Computed values

[ωB97M-V/C-PCM//B3LYP-D4] aqueous-phase scission of the indium–oxygen bond in In(OH)F(H2O)-OIn(OH)2(H2O) (a molecular model for In2O3) by the F⁻ ion, 3 further explicit waters, etchant at 1 mol/L, a path on which the metal first binds the new group (remark: this method missed its lab check; includes the metal's uptake of water; the metal may hold too few waters; forms with a further bridge, which can be much lower, were left out): reactant-complex free energy at 25 °C, referenced to the free reactants = -89.6 kJ/mol, ΔG of the product complex vs. separated reactants (25 °C) = -68.4 kJ/mol
[PBE0-D3(BJ)/SMD//B3LYP-D4] Ga-O bond scission in Ga(OH)2(H2O)-OSi(OH)3 (Ga silicate cluster model) by H2O2 in water without O-O bond cleavage, 3 further explicit waters, etchant at 1 mol/L, a path on which the metal first binds the new group (remark: this method missed its lab check; includes the metal's uptake of water; the metal may hold too few waters; forms with a further bridge, which can be much lower, were left out): reactant-complex free energy at 25 °C, referenced to the free reactants = -17.2 kJ/mol, Gibbs free energy change at 25 °C from the separated reactants to transition state 1 (Ga-O bond-forming step) = 7.8 kJ/mol, G_rel of the 1st intermediate (intact bond, new metal-bound group other than H2O, T = 25 °C, referenced to separated reactants) = 3.3 kJ/mol, ΔG(separated reactants → TS2) at 25 °C with 2 H transfers in TS2 = 4.8 kJ/mol, G(INT2) − G(separated reactants) at 25 °C (bond intact, new non-aqua ligand on the metal) = -9.2 kJ/mol, TS3 Gibbs energy vs. free reactants (2 H transfers, 25 °C) = 17.5 kJ/mol
[ωB97M-V/SMD//B3LYP-D4] aqueous cleavage of the Si-O bond of Si-OH at a corner of the cube Si8O12, whose other corners bear H (a cluster model of SiO2) by F⁻, 3 further explicit waters, etchant at 1 mol/L, associative path (remark: this method missed its lab check): reactant-complex free energy at 25 °C, referenced to the free reactants = 19.2 kJ/mol, Gibbs free energy change at 25 °C from the separated reactants to transition state 1 (Si-F bond-forming step) = 44.8 kJ/mol, G_rel of the intermediate (adduct, 25 °C, separated reactants as reference) = 20.5 kJ/mol, ΔG of TS2 vs. separated reactants (Si–O cleavage, 25 °C) = 110.2 kJ/mol, ΔG of the product complex vs. separated reactants (25 °C) = 95.5 kJ/mol
[PBE0-D3(BJ)/SMD//B3LYP-D4] Si-Si bond breaking in Si(OH)F-Si by F⁻/NH4⁺ in water, edge site, ten-atom Si cage with H termination, (100)-face cluster model, 3 further explicit waters, etchant at 1 mol/L, its parts already together, associative path (remark: this method missed its lab check): reactant-complex free energy at 25 °C, referenced to the free reactants = 8.7 kJ/mol, Gibbs free energy at 25 °C of adduct intermediate Int1 referenced to the infinitely separated reactants = 7.2 kJ/mol, free energy of the Si–Si cleavage transition state TS2 at 25 °C relative to the reactants at infinite separation = 32.5 kJ/mol, Gibbs free energy change at 25 °C from the separated reactants to the second intermediate, with the bond broken and a new group bonded to the central atom = 22.6 kJ/mol, G_rel of the 3rd TS (H transfer, T = 25 °C, zero at separated reactants) = 21.1 kJ/mol, ΔG of the product complex vs. separated reactants (25 °C) = -55.7 kJ/mol
[r²SCAN-D4/SMD//B3LYP-D4] the aqueous cleavage of the Si-P bond of SiH2(OH)-PH2 (a cluster model of phosphorus-doped silicon) by water (helped by H3PO4), 3 further explicit waters, etchant at 1 mol/L, associative path (remark: this method missed its lab check): reactant-complex free energy at 25 °C, referenced to the free reactants = 12.3 kJ/mol, free energy of transition state TS1 above the separated reactants, transfer of 2 H, 25 °C = 57.0 kJ/mol, free energy of INT1 (bond still intact) relative to isolated reactants at 25 °C = 50.1 kJ/mol, G_rel(TS2) at 25 °C (Si–O bond making, isolated reactants = 0) = 67.1 kJ/mol, ΔG(IM2) relative to isolated reactants (adduct, T = 25 °C) = 31.9 kJ/mol, ΔG of the product complex vs. separated reactants (25 °C) = -48.9 kJ/mol
[ωB97M-V/SMD//B3LYP-D4] the aqueous oxidation of the Al-N bond of Al(OH)2(H2O)-NH2 (a cluster model of AlN) by Br2, 3 further explicit waters, etchant at 1 mol/L, multistep oxidation (remark: this method missed its lab check; includes the metal's uptake of water; the metal may hold too few waters): reactant-complex free energy at 25 °C, referenced to the free reactants = 22.3 kJ/mol, Gibbs free energy change at 25 °C from the separated reactants to transition state 1 (N-Br bond-forming step) = 99.3 kJ/mol, ΔG_INT1 vs. separate reactants (bond unbroken, no new ligand other than H2O on the metal, 25 °C) = 32.4 kJ/mol, Gibbs energy of intermediate II relative to the separated reactants, post-oxidant-cleavage, bond intact, no new non-water group on the metal, 25 °C = 12.3 kJ/mol, ΔG of the product complex vs. separated reactants (25 °C) = 11.4 kJ/mol
[PBE0-D3(BJ)/SMD//B3LYP-D4] NH2O⁻-mediated Ge–Si bond scission in the SiGe model cluster Ge(SiH3)3-SiH3 in water, 3 further explicit waters, etchant at 1 mol/L, direct path with no adduct (remark: this method missed its lab check): reactant-complex free energy at 25 °C, referenced to the free reactants = 31.7 kJ/mol, relative free energy of the post-cleavage intermediate carrying a new group on its center (25 °C, sum of isolated reactants set to zero) = 127.4 kJ/mol, Gibbs free energy of TS2 (Ge–O bond formation with H transfer) relative to the separated reactants at 25 °C = 144.3 kJ/mol, ΔG of the product complex vs. separated reactants (25 °C) = 75.8 kJ/mol
[LC-ωPBE-D3(BJ)/SMD//B3LYP-D4] the aqueous cleavage of the Si-O bond of SiF3-OHf(OH)3 (a cluster model of a silicate of Hf) by H3PO4, 3 further explicit waters, etchant at 1 mol/L, associative path (remark: this method missed its lab check; includes the metal's uptake of water; the metal may hold too few waters; forms with a further bridge, which can be much lower, were left out): reactant-complex free energy at 25 °C, referenced to the free reactants = -60.3 kJ/mol, Gibbs free energy change at 25 °C from the separated reactants to transition state 1 (Si-O bond-forming step) = -32.1 kJ/mol, Gibbs free energy at 25 °C of adduct intermediate Int1 referenced to the infinitely separated reactants = -63.8 kJ/mol, G(TS2) − G(separated reactants) for H transfer at 25 °C = -24.9 kJ/mol, ΔG(IM2) relative to isolated reactants (adduct, T = 25 °C) = -42.4 kJ/mol, free energy of the third transition state (Si-O bond breaking) with respect to the isolated reactants at 25 °C = -3.0 kJ/mol
[PBE0-D3(BJ)/SMD//B3LYP-D4] aqueous cleavage of the Si-C bond of Si(OH)2-CH2 in the ring Si(OH)2CH2(SiH2CH2) (a cluster model of SiC or SiCO) by HF, 3 further explicit waters, etchant at 1 mol/L, associative path (remark: this method missed its lab check): reactant-complex free energy at 25 °C, referenced to the free reactants = 18.3 kJ/mol, Gibbs energy of activation for TS1 measured from the separated reactants (Si-F formation and H transfer, 25 °C) = 66.4 kJ/mol, G_rel of the intermediate (adduct, 25 °C, separated reactants as reference) = 64.3 kJ/mol, ΔG(TS2) vs. separated reactants (Si–C scission, 2 H transfers, 25 °C) = 95.2 kJ/mol, ΔG of the product complex vs. separated reactants (25 °C) = -160.1 kJ/mol
[ωB97M-V/SMD//B3LYP-D4] OH⁻-mediated Ta–O bond scission in the Ta2O5 model cluster TaO(OH)2-OTaO(OH)2 in water, 3 further explicit waters, etchant at 1 mol/L, hydrolysis (remark: this method missed its lab check; includes the metal's uptake of water; the metal may hold too few waters; forms with a further bridge, which can be much lower, were left out): reactant-complex free energy at 25 °C, referenced to the free reactants = -142.5 kJ/mol, transition-state Gibbs energy with respect to the separated reactants (Ta–O scission, 25 °C) = -90.0 kJ/mol, ΔG of the product complex vs. separated reactants (25 °C) = -95.7 kJ/mol
[PBE0-D3(BJ)/SMD//B3LYP-D4] the aqueous cleavage of the Zr-O bond of Zr(OH)3-OZr(OH)3 (a cluster model of ZrO2) by HF2⁻, 1 further explicit water, etchant at 1 mol/L, a path on which the metal first binds the new group (remark: this method missed its lab check; includes the metal's uptake of water; the metal may hold too few waters; with so few waters the separated reactants lie too high, so the etchant seems too reactive; forms with a further bridge, which can be much lower, were left out): reactant-complex free energy at 25 °C, referenced to the free reactants = -0.2 kJ/mol, Gibbs free energy change at 25 °C from the separated reactants to transition state 1 (Zr-F bond-forming step) = 12.7 kJ/mol, G_rel of the 1st intermediate (intact bond, new metal-bound group other than H2O, T = 25 °C, referenced to separated reactants) = -51.5 kJ/mol, G_rel(TS2) at 25 °C (Zr–F bond making, isolated reactants = 0) = -27.6 kJ/mol, G(INT2) − G(separated reactants) at 25 °C (bond intact, new non-aqua ligand on the metal) = -97.7 kJ/mol, G_rel of the 3rd TS (H transfer, T = 25 °C, zero at separated reactants) = -44.3 kJ/mol
[ωB97M-V/C-PCM//B3LYP-D4] aqueous-phase scission of the silicon–oxygen bond in Si(OH)2F-OSiH3 (a molecular model for SiO2) by H3PO4, 4 further explicit waters, etchant at 1 mol/L, associative path (remark: this method missed its lab check): reactant-complex free energy at 25 °C, referenced to the free reactants = 16.3 kJ/mol, Gibbs free energy change at 25 °C from the separated reactants to transition state 1 (Si-O bond-forming step) = 35.5 kJ/mol, G_rel of the intermediate (adduct, 25 °C, separated reactants as reference) = 24.6 kJ/mol, free energy of the second transition state (Si–O bond breaking and hydrogen transfer) with respect to the isolated reactants at 25 °C = 72.4 kJ/mol, ΔG of the product complex vs. separated reactants (25 °C) = 47.2 kJ/mol
[r²SCAN-D4/SMD//B3LYP-D4] Si–H cleavage reaction of SiH(OH)2-H with HF2⁻ in water, 3 further explicit waters, etchant at 1 mol/L, associative path (remark: this method missed its lab check): reactant-complex free energy at 25 °C, referenced to the free reactants = 0.7 kJ/mol, Gibbs free energy change at 25 °C from the separated reactants to transition state 1 (Si-F bond-forming step) = 37.4 kJ/mol, G_rel of the intermediate (adduct, 25 °C, separated reactants as reference) = 18.1 kJ/mol, Gibbs free energy of TS2 (Si–H bond cleavage with H transfer) relative to the separated reactants at 25 °C = 33.8 kJ/mol, ΔG of the product complex vs. separated reactants (25 °C) = -100.3 kJ/mol
[ωB97M-V/SMD//B3LYP-D4] aqueous-phase silicon–oxygen bond scission by H3PO4 with H3O⁺ participation in silicon oxynitride modeled as the Si(NH2)3-OSiH3 cluster, 3 further explicit waters, etchant at 1 mol/L, its parts already together, associative path (remark: this method missed its lab check): reactant-complex free energy at 25 °C, referenced to the free reactants = -24.3 kJ/mol, Gibbs free energy change at 25 °C from the separated reactants to transition state 1 (Si-O bond-forming step) = -4.6 kJ/mol, Gibbs free energy at 25 °C of adduct intermediate Int1 referenced to the infinitely separated reactants = -99.3 kJ/mol, ΔG(separated reactants → TS2) at 25 °C with 2 H transfers in TS2 = -71.7 kJ/mol, ΔG(IM2) relative to isolated reactants (adduct, T = 25 °C) = -83.0 kJ/mol, free energy of the third transition state (Si–O bond forming, hydrogen transfer) with respect to the isolated reactants at 25 °C = -71.7 kJ/mol
[PBE0-D3(BJ)/SMD//B3LYP-D4] the aqueous oxidation of the Ge-Ge bond of Ge(GeH3)2(OH)-GeH3 (a cluster model of germanium) by H2O2 with NH3, 3 further explicit waters, etchant at 1 mol/L, its parts already together, multistep oxidation (remark: this method missed its lab check): reactant-complex free energy at 25 °C, referenced to the free reactants = 13.4 kJ/mol, G_rel of the intermediate (adduct, 25 °C, separated reactants as reference) = 41.1 kJ/mol, ΔG(TS2) vs. separated reactants (Ge–O formation, Ge–Ge and O–O scission, H transfer, 25 °C) = 95.0 kJ/mol, ΔG of the product complex vs. separated reactants (25 °C) = -330.4 kJ/mol
[ωB97M-V/SMD//B3LYP-D4] NH2O⁻-mediated Si–Ge bond scission in the SiGe model cluster SiH3-GeH3 in water, 3 further explicit waters, etchant at 1 mol/L, associative path (remark: this method missed its lab check): reactant-complex free energy at 25 °C, referenced to the free reactants = 28.3 kJ/mol, Gibbs free energy change at 25 °C from the separated reactants to transition state 1 (Si-O bond-forming step) = 32.3 kJ/mol, Gibbs free energy at 25 °C of adduct intermediate Int1 referenced to the infinitely separated reactants = 1.8 kJ/mol, Gibbs free energy change at 25 °C from the separated reactants to the second intermediate, with the bond broken and a new group bonded to the central atom = 2.6 kJ/mol, G_rel of the 3rd TS (H transfer, T = 25 °C, zero at separated reactants) = 44.4 kJ/mol, ΔG of the product complex vs. separated reactants (25 °C) = -67.0 kJ/mol
[ωB97M-V/SMD//B3LYP-D4] aqueous-phase scission of the silicon–nitrogen bond in SiF3-NHBH2 (a molecular model for SiBN) by HF, 3 further explicit waters, etchant at 1 mol/L, associative path (remark: this method missed its lab check): reactant-complex free energy at 25 °C, referenced to the free reactants = 25.8 kJ/mol, Gibbs free energy of the first transition state (Si-F bond formation and 2 H transfers) relative to the separated reactants at 25 °C = 31.1 kJ/mol, Gibbs free energy at 25 °C of adduct intermediate Int1 referenced to the infinitely separated reactants = 3.8 kJ/mol, ΔG(separated reactants → TS2) at 25 °C with 2 H transfers in TS2 = 43.5 kJ/mol, ΔG(IM2) relative to isolated reactants (adduct, T = 25 °C) = 17.5 kJ/mol, ΔG of the product complex vs. separated reactants (25 °C) = -36.6 kJ/mol
[ωB97M-V/C-PCM//B3LYP-D4] the aqueous cleavage of the Si-Si bond of SiH2(SiH3)-SiH3 (a cluster model of silicon) by OH⁻, 2 further explicit waters, etchant at 1 mol/L, associative path (remark: this method missed its lab check): reactant-complex free energy at 25 °C, referenced to the free reactants = 37.8 kJ/mol, Gibbs free energy change at 25 °C from the separated reactants to transition state 1 (Si-O bond-forming step) = 27.6 kJ/mol, Gibbs free energy at 25 °C of adduct intermediate Int1 referenced to the infinitely separated reactants = 11.2 kJ/mol, free energy of the Si–Si cleavage transition state TS2 at 25 °C relative to the reactants at infinite separation = 26.8 kJ/mol, Gibbs free energy change at 25 °C from the separated reactants to the second intermediate, with the bond broken and a new group bonded to the central atom = 9.8 kJ/mol, G_rel of the 3rd TS (H transfer, T = 25 °C, zero at separated reactants) = 13.6 kJ/mol
[DLPNO-CCSD(T)/CBS//B3LYP-D4 plus ωB97M-V/SMD solvation] Ga(OH)2(H2O)-PH2 + H2O2 reaction in water (Ga–P bond oxidation, cluster model of GaP), 1 further explicit water, etchant at 1 mol/L, multistep oxidation (remark: this method missed its lab check; includes the metal's uptake of water; the metal may hold too few waters): reactant-complex free energy at 25 °C, referenced to the free reactants = 8.7 kJ/mol, Gibbs free energy change at 25 °C from the separated reactants to transition state 1 (Ga-O bond-forming step) = 36.6 kJ/mol, G_rel of the 1st intermediate (intact bond, new metal-bound group other than H2O, T = 25 °C, referenced to separated reactants) = 25.9 kJ/mol, ΔG(separated reactants → TS2) at 25 °C with 3 H transfers in TS2 = 82.9 kJ/mol, G(INT2) − G(separated reactants) at 25 °C (bond intact, new non-aqua ligand on the metal) = 31.3 kJ/mol, Gibbs energy of the third transition state relative to the separated reactants (P-O forming, Ga-P breaking, O-O breaking and H transfer, 25 °C) = 85.3 kJ/mol
[LC-ωPBE-D3(BJ)/SMD//B3LYP-D4] aqueous hydrolysis of the silicon–nitrogen bond by H2O in silicon nitride modeled as the SiF3-NHSiH3 cluster, no further explicit waters, etchant at 1 mol/L, associative path (remark: this method missed its lab check): reactant-complex free energy at 25 °C, referenced to the free reactants = 18.6 kJ/mol, Gibbs energy of activation for TS1 measured from the separated reactants (Si-O formation and H transfer, 25 °C) = 101.5 kJ/mol, G_rel of the intermediate (adduct, 25 °C, separated reactants as reference) = -25.7 kJ/mol, ΔG of TS2 vs. separated reactants (Si–N cleavage, 25 °C) = -0.8 kJ/mol, ΔG of the product complex vs. separated reactants (25 °C) = -16.6 kJ/mol
[LC-ωPBE-D3(BJ)/SMD//B3LYP-D4] the aqueous cleavage of the Al-N bond of Al(OH)2(H2O)-NHAl(OH)2(H2O) (a cluster model of AlN) by HCl, 3 further explicit waters, etchant at 1 mol/L, its parts already together, direct path with no adduct (remark: this method missed its lab check; includes the metal's uptake of water; the metal may hold too few waters; forms with a further bridge, which can be much lower, were left out): reactant-complex free energy at 25 °C, referenced to the free reactants = -42.8 kJ/mol, transition-state free energy relative to infinitely separated reactants at 25 °C (Al–Cl bond forms as Al–N bond breaks) = 18.9 kJ/mol, ΔG of the product complex vs. separated reactants (25 °C) = -77.7 kJ/mol
[PBE0-D3(BJ)/SMD//B3LYP-D4] aqueous-phase scission of the zirconium–oxygen bond in Zr(OH)F2-OZr(OH)3 (a molecular model for ZrO2) by H2O2 (whose oxygen–oxygen bond stays intact), 3 further explicit waters, etchant at 1 mol/L, a path on which the metal first binds the new group (remark: this method missed its lab check; includes the metal's uptake of water; the metal may hold too few waters; forms with a further bridge, which can be much lower, were left out): reactant-complex free energy at 25 °C, referenced to the free reactants = -63.7 kJ/mol, Gibbs free energy change at 25 °C from the separated reactants to transition state 1 (Zr-O bond-forming step) = -41.8 kJ/mol, G_rel of the 1st intermediate (intact bond, new metal-bound group other than H2O, T = 25 °C, referenced to separated reactants) = -65.0 kJ/mol, G(INT2) − G(separated reactants) at 25 °C (bond intact, new non-aqua ligand on the metal) = -81.9 kJ/mol, TS3 Gibbs energy vs. free reactants (2 H transfers, 25 °C) = -42.6 kJ/mol, Gibbs free energy at 25 °C of the 3rd intermediate (bond uncleaved, newly coordinated non-aqua ligand on the metal) minus that of the isolated reactants = -96.9 kJ/mol
[ωB97M-V/C-PCM//B3LYP-D4] reaction of HF2⁻ with Si(CH2CH2CF3)(OH)2-OSiH3 in water that breaks the Si-O bond (cluster model of a low-k film or silane monolayer), 3 further explicit waters, etchant at 1 mol/L, associative path (remark: this method missed its lab check): reactant-complex free energy at 25 °C, referenced to the free reactants = 28.4 kJ/mol, Gibbs free energy change at 25 °C from the separated reactants to transition state 1 (Si-F bond-forming step) = 57.2 kJ/mol, G_rel of the intermediate (adduct, 25 °C, separated reactants as reference) = 44.9 kJ/mol, free energy of the second transition state (Si–O bond breaking and hydrogen transfer) with respect to the isolated reactants at 25 °C = 48.8 kJ/mol, ΔG of the product complex vs. separated reactants (25 °C) = 19.5 kJ/mol
[ωB97M-V/SMD//B3LYP-D4] reaction of HF and H3O⁺ with Ge(GeH3)3-GeH3 in water breaking the Ge-Ge bond (cluster model of Ge), 3 further explicit waters, etchant at 1 mol/L, its parts already together, dissociative path (remark: this method missed its lab check): reactant-complex free energy at 25 °C, referenced to the free reactants = 30.0 kJ/mol, Gibbs energy of the first transition state relative to the separated reactants (Ge-Ge breaks and 2 H transfers, 25 °C) = 172.7 kJ/mol, G_rel of the intermediate (bond cleaved without replacement, T = 25 °C, isolated reactants as zero) = 118.5 kJ/mol, Gibbs free energy change from the free reactants to the second transition state (formation of the Ge–F bond and 2 hydrogen transfers) at 25 °C = 119.8 kJ/mol, ΔG of the product complex vs. separated reactants (25 °C) = 34.7 kJ/mol
[ωB97M-V/C-PCM//B3LYP-D4] Si(CH2CH2CF3)(CH3)2-OSiH3 (a model compound for silanized oxides or low-k films) undergoing Si–O cleavage by HF2⁻ in aqueous medium, 3 further explicit waters, etchant at 1 mol/L, associative path (remark: this method missed its lab check): reactant-complex free energy at 25 °C, referenced to the free reactants = 41.9 kJ/mol, Gibbs free energy of the first transition state (Si-F bond formation and 2 H transfers) relative to the separated reactants at 25 °C = 90.1 kJ/mol, G_rel of the intermediate (adduct, 25 °C, separated reactants as reference) = 83.3 kJ/mol, free energy of the second transition state (Si–O bond breaking and hydrogen transfer) with respect to the isolated reactants at 25 °C = 89.4 kJ/mol, ΔG of the product complex vs. separated reactants (25 °C) = 41.1 kJ/mol
[PBE0-D3(BJ)/SMD//B3LYP-D4] the aqueous cleavage of the Al-N bond of Al(OH)2(H2O)-NH2 (a cluster model of AlN) by OH⁻, 3 further explicit waters, etchant at 1 mol/L, hydrolysis (remark: this method missed its lab check; includes the metal's uptake of water; the metal may hold too few waters): reactant-complex free energy at 25 °C, referenced to the free reactants = -9.5 kJ/mol, transition-state Gibbs energy with respect to the separated reactants (Al–N scission, 25 °C) = -6.1 kJ/mol, ΔG of the product complex vs. separated reactants (25 °C) = -26.7 kJ/mol
[ωB97M-V/SMD//B3LYP-D4] the aqueous oxidation of the Si-Si bond of SiH-Si at a corner of a ten-atom cage cut from silicon and capped with H, as on a (111) face (a cluster model of silicon) by H2O2 with HCl, 3 further explicit waters, etchant at 1 mol/L, its parts already together, one-step oxidation (remark: this method missed its lab check): reactant-complex free energy at 25 °C, referenced to the free reactants = 30.6 kJ/mol, free-energy barrier relative to infinitely separated reactants, 2 Si-O bonds form, Si-Si breaks, O-O breaks, 2 H transfers, 25 °C = 131.4 kJ/mol, ΔG of the product complex vs. separated reactants (25 °C) = -440.8 kJ/mol
[ωB97M-V/SMD//B3LYP-D4] GeH2(SiH3)-SiH3 + H2O2 reaction in water (Ge–Si bond oxidation, cluster model of SiGe), 1 further explicit water, etchant at 1 mol/L, multistep oxidation (remark: this method missed its lab check): reactant-complex free energy at 25 °C, referenced to the free reactants = 26.1 kJ/mol, Gibbs free energy change at 25 °C from the separated reactants to transition state 1 (Si-O bond-forming step) = 140.3 kJ/mol, G(intermediate) − G(separated reactants) with the bond still intact at 25 °C = 136.2 kJ/mol, Gibbs energy of the second transition state relative to the separated reactants (Ge-O forms, Ge-Si breaks and O-O breaks, 25 °C) = 136.5 kJ/mol, ΔG of the product complex vs. separated reactants (25 °C) = -400.0 kJ/mol
[ωB97M-V/SMD//B3LYP-D4] Si-O acid hydrolysis step in wet etching of Ti silicate with aqueous H3O⁺ (cluster model Si(OH)3-OTi(OH)3), 3 further explicit waters, etchant at 1 mol/L, associative path (remark: this method missed its lab check; includes the metal's uptake of water; the metal may hold too few waters; forms with a further bridge, which can be much lower, were left out): reactant-complex free energy at 25 °C, referenced to the free reactants = -8.8 kJ/mol, Gibbs energy of activation for TS1 measured from the separated reactants (Si-O formation and H transfer, 25 °C) = 44.8 kJ/mol, G_rel of the intermediate (adduct, 25 °C, separated reactants as reference) = 34.9 kJ/mol, ΔG of TS2 vs. separated reactants (Si–O cleavage, 25 °C) = 40.1 kJ/mol, ΔG of the product complex vs. separated reactants (25 °C) = 11.6 kJ/mol
[DLPNO-CCSD(T)/CBS//B3LYP-D4 plus ωB97M-V/SMD solvation] Si-Si bond cleavage in SiF3-SiH2OH (a cluster model of silicon) by HF in aqueous solution, 3 further explicit waters, etchant at 1 mol/L, associative path (remark: this method missed its lab check): reactant-complex free energy at 25 °C, referenced to the free reactants = 26.0 kJ/mol, Gibbs energy of the first transition state relative to the separated reactants (Si-F forms, Si-O forms and H transfer, 25 °C) = 65.7 kJ/mol, G_rel of the intermediate (adduct, 25 °C, separated reactants as reference) = 46.4 kJ/mol, G_rel of TS2 (Si–Si scission + 3 H transfers, 25 °C, zero at isolated reactants) = 96.8 kJ/mol, ΔG of the product complex vs. separated reactants (25 °C) = -114.6 kJ/mol
[PBE0-D3(BJ)/SMD//B3LYP-D4] aqueous F⁻ etching of the Si-N bond in the Si(NH2)2-NH segment of the cyclic silicon nitride model cluster Si(NH2)2NH(SiH2NH)3, 3 further explicit waters, etchant at 1 mol/L, associative path (remark: this method missed its lab check): reactant-complex free energy at 25 °C, referenced to the free reactants = 19.1 kJ/mol, Gibbs free energy change at 25 °C from the separated reactants to transition state 1 (Si-F bond-forming step) = 72.0 kJ/mol, Gibbs free energy at 25 °C of adduct intermediate Int1 referenced to the infinitely separated reactants = 41.2 kJ/mol, G(TS2) − G(separated reactants) for H transfer at 25 °C = 84.3 kJ/mol, ΔG(IM2) relative to isolated reactants (adduct, T = 25 °C) = 82.4 kJ/mol, ΔG(separated reactants → adduct IM3) at 25 °C = 82.7 kJ/mol
[r²SCAN-D4/SMD//B3LYP-D4] attack of the HO2⁻ anion on the Si-N bond of the silicon nitride model cluster Si(NHSiH3)(NH2)2-NH2 in aqueous solution, cleaving it with the O-O bond of the anion preserved, 3 further explicit waters, etchant at 1 mol/L, associative path (remark: this method missed its lab check): reactant-complex free energy at 25 °C, referenced to the free reactants = 12.4 kJ/mol, Gibbs free energy change at 25 °C from the separated reactants to transition state 1 (Si-O bond-forming step) = 35.1 kJ/mol, Gibbs free energy at 25 °C of adduct intermediate Int1 referenced to the infinitely separated reactants = 28.0 kJ/mol, G(TS2) − G(separated reactants) for H transfer at 25 °C = 25.0 kJ/mol, ΔG(IM2) relative to isolated reactants (adduct, T = 25 °C) = 2.3 kJ/mol, free energy of the third transition state (Si-N bond breaking) with respect to the isolated reactants at 25 °C = 6.7 kJ/mol